When MoTa₄S₃Se₇ in #8 is calculated with BEEF-vdW, the average DOS within approximately ±0.4 eV of the Fermi level is 0.550 states/eV per atom.